Simulation summary

PBEsol run on Zr4IrGa (I422), (100) surface, 13.2 Å film finished: density of states within about 0.2 eV of the Fermi level = 1.075 states/eV per atom
HSE06 run on PdNiZnIn (110) (F-43m), d_slab = 10.9 Å finished: density of states within about 0.2 eV of the Fermi level = 0.374 states/eV per atom
PBEsol run on Au3Cu (Pm-3m), (311) surface, 3.6 Å film (remark: doubtful) finished: density of states within about 0.2 eV of the Fermi level = 0.282 states/eV per atom
PBEsol run on CoPtCu2 (P4mm), (110) surface, 5.6 Å film finished: density of states within about 0.2 eV of the Fermi level = 1.047 states/eV per atom, spin polarisation near the Fermi level = -63.30 %, largest spin moment on one atom = 1.921 μB
HSE06 run on TaW2Mo8 (110) (C2/m), d_slab = 12.4 Å finished: density of states within about 0.2 eV of the Fermi level = 0.521 states/eV per atom
optB86b-vdW run on Rb2TcCl2Br4 (101) (I4/mmm), d_slab = 17.5 Å finished: density of states within about 0.2 eV of the Fermi level = 1.417 states/eV per atom
r2SCAN run on Pt5Cu6Zn (001) (Immm), d_slab = 5.7 Å finished: density of states within about 0.2 eV of the Fermi level = 0.507 states/eV per atom
LDA run on Zr2Co3Si4 (Cmce), (110) surface, 7.2 Å film finished: density of states within about 0.2 eV of the Fermi level = 0.806 states/eV per atom
PBEsol run on RhPd (P-3m1) finished: density of states within about 0.2 eV of the Fermi level = 1.890 states/eV per atom, mean Fermi velocity = 2.718 10⁵ m/s
rev-vdW-DF2 run on Hf3RhCu2, (110) film, approximately 9 Å thick, {110} in cubic notation, with nickel replacing the outermost copper finished: density of states within about 0.2 eV of the Fermi level = 0.852 states/eV per atom
HSE06 run on Co3Si2 (P-3m1) finished: density of states within about 0.2 eV of the Fermi level = 0.241 states/eV per atom
MS-PBEl run on TiIr, (010) film, ~8 Å slab cut parallel to the {110} planes of the tetragonal parent structure finished: density of states within about 0.2 eV of the Fermi level = 0.833 states/eV per atom
r2SCAN run on W2Cr, (101) film, approximately 12 Å thick, {310} in cubic notation, with silicon replacing the outermost tungsten finished: density of states within about 0.2 eV of the Fermi level = 0.525 states/eV per atom
r2SCAN+rVV10 run on V5Cr (100) (Cmmm), d_slab = 8.3 Å finished: density of states within about 0.2 eV of the Fermi level = 1.350 states/eV per atom
MS-B86bl run on Ti3Ga (Pmmn) finished: density of states within about 0.2 eV of the Fermi level = 0.806 states/eV per atom
vdW-DF-C09 run on La2Pd6Al (R-3m) finished: density of states within about 0.2 eV of the Fermi level = 0.335 states/eV per atom